DFT results

| Compound | Space group | System | Functional | Result |
|---|---|---|---|---|
| Sr2AgCd | Amm2 | - | r²SCAN | cell volume per atom 33.7 Å³/atom |
| Na2GeSe3 | P2_1/c | - | r²SCAN | formation energy per atom -0.90 eV atom⁻¹ |
| Hg2GeSiP4 | I-4 | - | G0W0 with spin-orbit coupling | calculated electronic band gap 1.38 eV |
| Sc7V9O24 | P1 | (1 1 -3) surface plane | r2SCAN+U | H adsorption energy at an anion site -0.24 eV |
| rock-salt TiN | Fm-3m | - | r2SCAN+rVV10 | degree of elongation of the equilibrium particle shape 1; flatness of the Wulff construction 1; Wulff-averaged surface energy 1.821 J m⁻²; ΔEf (5 nm particle) -1.865 eV atom⁻¹ |
| Mg3Pd | P6_3cm | H_i defect | r²SCAN | change in the cell's net magnetic moment due to a single hydrogen interstitial 0.00 Bohr magnetons |
| HfZrTi2As2 | I4mm | (0 0 1) surface plane | r²SCAN | specific surface energy 1.98 J m⁻² |
| Rb3CuO2 | P2_1/c | gap: HSE06, wavelength: 589, thickness: 500 | r2SCAN with independent particles and HSE06's gap, at 589 nm | refractive index at 589 nm (for photon energies below the direct gap) 1.82; birefringence Δn at 589 nm for a photon energy below the direct gap 0.024 |
| TlCu4Se3 | P4/mmm | - | r²SCAN | formation energy per atom -0.24 eV atom⁻¹ |
| BaMg2Si2O7 | C2/c | V_Si⁰ defect, μ_Si at the Si-rich limit | r²SCAN | formation enthalpy 12.61 eV |
| Y5Zn2Bi | I4/mcm | - | r²SCAN | cell volume per atom 26.9 Å³/atom |
| ZrRhCu2 | I4/mmm | - | r²SCAN | crystal density 9.23 g/cm3; ΔE vs. competing phases 3 meV/atom; E_coh per atom 5.16 eV atom⁻¹; density of states at the Fermi level 0.33 per eV per atom |